Simulation summary

Q: What does r²SCAN on r²SCAN+rVV10 geometries give for a V atom (in C6H16O4V; bonded to 4 O, and to O of the surface) of the adsorbed product of the step O-VO(OiPr)2* + H2O → O-V(OH)2(OiPr)2* (earlier: VO(OiPr)3 binds at O-H and loses OiPr as iPrOH) on α-cristobalite SiO₂(101) surface with 4.9 single silanol groups per nm² (surface coverage 0.61 nm⁻²) (remark: the product may have lower forms)?
A: The Bader charge of V (ground state) is 2.29 e.

Task: estimate the r²SCAN result for an V atom dissolved interstitially in amorphous W₂C (relaxed from the largest voids, site-averaged) (remark: a learned potential made the glass).
Answer: Bader charge of V (at the easiest hop's saddle) 1.05 e, Bader volume of V (at the easiest hop's saddle) 9.4 Å³, magnetic moment of V (at the easiest hop's saddle) 0 μB and distance from V to its nearest atom (at the easiest hop's saddle) 2.00 Å

Q: What does r²SCAN+rVV10 give for V/1H-MoTe₂ monolayer with one upper-face Te monovacancy (one V atom, no substrate) (initial adsorption site, atom arriving from below)?
A: The Bader charge of V is 0.82 e, the Hirshfeld moment of V is 3.31 μB, the net spin moment is 5 μB, the shortest V-Te distance is 2.63 Å and the shortest V-Mo distance is 3.19 Å.

Task: estimate the r²SCAN+rVV10 result for single V atom on freestanding GaS monolayer with one S vacancy in the top S layer (binding site reached from above the sheet).
Answer: Bader charge of V 0.91 e, Hirshfeld moment of V 2.83 μB, net spin moment 3 μB, shortest V-Ga distance 2.50 Å and shortest V-S distance 2.51 Å

Q: What does r²SCAN+rVV10 give for V adatom on free-standing 1L 1H-WS₂ with one top-face S atom exchanged for O (initial adsorption site, atom arriving from below)?
A: The Bader charge of V is 0.98 e, the Hirshfeld moment of V is 3.28 μB, the net spin moment is 5 μB, the shortest V-S distance is 2.31 Å and the shortest V-W distance is 2.87 Å.

Q: What does r²SCAN give for vanadium diffusing by the vacancy mechanism in HfB₂ (hafnium diboride) in P6/mmm, no. 191 (substituting for Hf, as a complex with a vacant Hf site)?
A: The Bader charge of V (at the transition state) is 1.03 e, the magnetic moment of V (at the transition state) is 0 μB, the relaxation volume (at the transition state) is -1.5 Å³, the shortest V-B distance (at the transition state) is 2.33 Å and the shortest V-Hf distance (at the transition state) is 2.56 Å.

Task: estimate the r²SCAN result for vanadium diffusing interstitially in Ni₃Si (trinickel silicide) in Pm-3m, no. 221.
Answer: Bader charge of V (at the transition state) 0.91 e, magnetic moment of V (at the transition state) 0.65 μB, relaxation volume (at the transition state) 23.7 Å³, shortest V-Ni distance (at the transition state) 2.02 Å and shortest V-Si distance (at the transition state) 2.33 Å

Q: What does r²SCAN give for an V atom dissolved interstitially in amorphous Zr₄₁Si₁₁N₄₈ (relaxed from the largest voids, site-averaged) (remark: a learned potential made the glass)?
A: The Bader charge of V (at rest) is 1.10 e, the Bader volume of V (at rest) is 11.8 Å³, the magnetic moment of V (at rest) is 1.40 μB and the distance from V to its nearest atom (at rest) is 1.99 Å.